Within HSE06, Tl3Cu2PdBr8 (space group P-3m1) is found to have a calculated band gap in one spin channel of 1.06 eV.